First-principles data

With SevenNet-0 (machine-learned potential), we obtain for AuCuLaGe$_2$ (I-4m2, no. 119) (remark: without LO-TO splitting) a highest optical phonon frequency at Γ of 215 1/cm.
Calculations on the PtIr$_2$ (001) surface (Cmcm, no. 63) (9.6 Å thick film) with GGA-PBEsol yield a surface energy of 2.91 J/m^2.
With GAM, we obtain for the Mo$_2$WO$_6$ (100) surface (P4$_2$/mnm, no. 136) (9.8 Å thick film) a calculated band gap E$_g$ of 0.00 eV.
With PBEsol+DMFT, we obtain for a neutral interstitial hydrogen atom in AlGa$_4$CuO$_8$ (F-43m, no. 216) (supercell of 28 atoms) a largest long-lived d-shell local moment in the paramagnetic state of 0.000 μB and a largest equal-time local magnetic moment of any d shell of 0.189 μB.
With HSE06, we obtain for an aluminum substitutional on germanium in TiZr$_2$GeO$_8$ (I-4, no. 82) (1 of 4 replaced) a calculated largest spacing between adjacent energy levels near the Fermi level of 4.402 eV, a calculated energy of the lowest unoccupied state relative to the highest occupied state of 0.000 eV, a total magnetization of the cell of 1 μB and a largest on-site spin moment of 0.116 μB.
Calculations on an iron substitutional on nickel in Ni$_2$PdSc$_3$ (P4/mmm, no. 123) (1 of 8 replaced) with LDA yield an electronic density of states near the Fermi level (within about 0.4 eV) of 0.696 states/eV per atom.
With r²SCAN, we obtain for an aluminum substitutional on cobalt in InAgAu$_2$Co (P3m1, no. 156) (1 of 6 replaced) an electronic density of states near the Fermi level (within about 0.4 eV) of 0.434 states/eV per atom, a spin polarisation near the Fermi level of -27.98 % and a largest on-site spin moment of 1.988 μB.
Calculations on the (110) surface of NiAu4 (I4/m) (13.4 Å film) with mBEEF (remark: doubtful: it includes the strain energy of another functional's geometry) yield a surface energy of 1.04 J/m^2.